When a (110)-oriented AlCrO6Ta surface (P42nm, No. 102) (terminated by 3 O, with Al2Cr2Ta2O6 beneath) is calculated with r2SCAN, the scalar surface stress ½ Tr f (positive if tensile) is 1.4 N/m. When a (100)-oriented Ca2MgSb2 surface (Cmc21, No. 36) (Ca2MgSb2-terminated, with Ca2MgSb2 beneath) is calculated with r²SCAN+rVV10, the scalar surface stress ½ Tr f (positive if tensile) is 0.0 N/m. When Y_Zr–C_O in baddeleyite (zirconium dioxide) is calculated with HSE06 (remark: C_O–Y_Zr(+5) may not be converged), the charge-state transition level (+5/+3) referenced to the VBM is 2.53 eV and the charge-state transition level (+5/+3) under the CBM is 2.68 eV. When a (10-10)-oriented GaNiTi surface (P-62m, No. 189) (terminated by half a plane of GaNiTi, with Ga beneath) is calculated with r2SCAN, the surface relaxation Δz of the outer Ti atoms (relative to the slab center, outward positive) is -0.26 angstrom, the surface relaxation Δz of the outer Ni atoms (relative to the slab center, outward positive) is -0.23 angstrom and the surface relaxation Δz of the outer Ga atoms (relative to the slab center, outward positive) is 0.24 angstrom. When N on As's site next to Sn on Ga's site in zinc-blende GaAs (F-43m) is calculated with r2SCAN, the charge-state transition level (+1/0) referenced to the VBM is 0.75 eV and the acceptor ionization energy (0/-1) is 0.93 eV. When As_Li in lithium hexafluoroarsenate (R-3, No. 148) (in the growth that favours it most) is calculated with r²SCAN with HSE06 band edges (remark: further charges may be stable), the E_form (EF at midgap) is 2.70 eV. When Cr_Al in strontium aluminate (P21, No. 4) (site 2a at 0.22 0.32 0.71) is calculated with r²SCAN with HSE06 band edges, the E_ZPL (hole capture, initial charge 0) is 3.70 eV, the relaxation energy E_rel (hole capture, initial charge 0) is 1.48 eV, the avg. phonon energy (h⁺ capture at q = 0) is 76 meV, the lower bound on the Huang–Rhys factor S for hole capture in charge state 0 is 19.3, the classical activation barrier to radiationless hole capture at a centre of charge 0 is 0.84 eV and the luminescence peak if a centre of charge 0 captures a hole radiatively is 2.23 eV. We ran r2SCAN on a (100)-oriented Al2PdRu surface (P4/mmm, No. 123) (terminated by half a plane of RuPd, with 2 Al beneath) and found that its surface relaxation Δz of the outer Ru atoms (relative to the slab center, outward positive) is -0.12 angstrom and its surface relaxation Δz of the outer Pd atoms (relative to the slab center, outward positive) is -0.21 angstrom. When V_Au[0] in Au5Ba (P6/mmm, No. 191) (site 2c at 1/3 2/3 0, Au-rich) is calculated with r2SCAN, the E_f is 0.55 eV. We ran r²SCAN+rVV10 on a (110)-oriented ordered AlSb0.75As0.25 surface (P-43m, No. 215) (Al-terminated, with 2 Sb beneath, from the bulk band edges) and found that its conduction band minimum below the vacuum level is 4.05 eV. When a (100)-oriented surface of paramelaconite (Cu4O3) (terminated by half a plane of Cu, with Cu2O3 beneath) is calculated with r2SCAN, the E_CBM − ESS (lowest unoccupied surface state) is 0.43 eV and the scalar surface stress ½ Tr f (positive if tensile) is 1.6 N/m. We ran HSE06 on O_i–Zn_Si in diamond cubic silicon and found that its binding energy of the complex (energy released on pairing) for EF at the VBM is 0.84 eV, its binding energy of the complex (energy released on pairing) for EF at midgap is 0.58 eV, its binding energy of the complex (energy released on pairing) for EF at the CBM is -0.13 eV and its binding energy of the complex (energy released on pairing) for neutral defects is 0.84 eV.